| crystal | system | method | remark | carbon 1s ionisation energy referred to the adsorbate-free surface's vacuum level after calibration against a single measured line [eV] |
|---|---|---|---|---|
| am-SiO2 with a surface OH concentration of 4.1 per nm² | C atom (bonded to H, 2 C and Mg; one of 6 alike) of intact adsorbed MgCp2, coverage 0.69 per nm² | PBEsol ΔSCF on r2SCAN+rVV10 geometries | its lab check passed, but had no case like this; one small patch, and a learned potential made the glass; the surface is metastable, as it has a lower form; partly dissociated, with a bond stretched by over 18% | 288.87 |